Computed values

Crystal, System, Theory, Remark, C_Q (e²qQ/h) of ¹⁷O [MHz]
amorphous InGaZnO4 of low density (5.24 g/cm³), "O atom (bonded to 1 In, 2 Ga and 1 Zn at 1.89 to 2.35 Å), defect-free, quenched sample 5", r2SCAN with semicore states, such values missed their lab check; a learned potential made the glass, -2.65